First-principles data

Q: What does r²SCAN give for neutral gallium on the tantalum site in TaMnGa2 (P4/mmm, No. 123) (pure-element reservoirs, 32-atom supercell)?
A: The formation energy E_f is 0.98 eV.

Q: What does LDA give for a neutral carbon vacancy in Ti2CF2 MXene (pure-element reservoirs, 35-atom supercell) (remark: doubtful: it includes the strain energy of another functional's geometry)?
A: The formation energy E_f is 3.27 eV.

Q: What does rVV10 give for the neutral yttrium self-interstitial in Be2Y2SiO7 (P-421m, No. 113) (pure-element reservoirs, 48-atom supercell) (remark: doubtful: it includes the strain energy of another functional's geometry)?
A: The formation energy E_f is 8.63 eV.

Task: estimate the PBEsol result for a neutral As-on-Al antisite in CaAl2As2 (R-3m) (65-atom cell, from the pure elements).
Answer: formation energy E_f 1.69 eV